Within ωB97M-V//ωB97X-D3(BJ), gaseous CuClBr (name: bromochlorocopper) is found to have a Br 4p contribution to the orbital from which the electron is removed in vertical ionisation of 49 %, a Cl 3p contribution to the orbital from which the electron is removed in vertical ionisation of 31 %, a Cu 3d contribution to the orbital from which the electron is removed in vertical ionisation of 19 % and a root-mean-square radius of the orbital emptied on vertical ionisation of 2.1 Å.